## TaWCoSn (I4/mmm), (001) face
r2SCAN results
work function: 4.60 eV

## MnCoSi$_2$ (P2$_1$), (101) face
r2SCAN results
work function: 4.80 eV

## Hf$_2$V$_2$Si$_3$ (P2$_1$/c), (11$\bar{3}$) face
r2SCAN results
work function: 4.15 eV

## V$_2$Ru (I4/mmm), (102) face
r2SCAN results
work function: 4.23 eV

## NiPt$_2$Be$_3$ (P$\bar{3}$m1), (11$\bar{2}$0) face
r2SCAN results
work function: 5.31 eV

## Mg$_2$Ti$_5$C$_2$N$_5$ (Immm), (107) face
r2SCAN results
work function: 3.77 eV

## La3CBi (Cmmm), (021) surface
r2SCAN results
work function: 2.70 eV

## CaNi$_4$B (P6/mmm), (11$\bar{2}$0) face, no spin
PBEsol results
work function: 3.98 eV

## ZrSiO (P4/nmm), (201) face
r2SCAN results
work function: 4.30 eV

## TiFeCoSi (R-3m), (11-20) surface
r2SCAN results
work function: 4.41 eV

## ZrNbGe (P4/nmm), (001) surface
r2SCAN results
work function: 2.81 eV

## AlB2-type scandium diboride, (10$\bar{1}$2) face
r2SCAN results
work function: 3.87 eV
measured: ScB2 (P6/mmm): work function 2.8 eV (Richardson value, stabilized emission, A = 4.6 A/cm2/K2, thermionic emission)

## AuCu3-type YPt$_3$, (111) face
r2SCAN results
work function: 4.35 eV

## Nb$_2$Sb$_3$S$_4$ (P2$_1$/m), (001) face
r²SCAN+D4 results
work function: 6.08 eV

## Hf$_2$Zr$_6$N (P$\bar{3}$m1), (10$\bar{1}$1) face
r2SCAN results
work function: 3.71 eV

## Li2Zr5N7 (I4/mmm), (001) surface
PBEsol results
work function: 3.43 eV